First-principles data

With r2SCAN meta-GGA, we obtain for the tantalum tungsten silicide TaW2Si6 (space group C222, orthorhombic) a heat of formation of -0.31 eV atom⁻¹.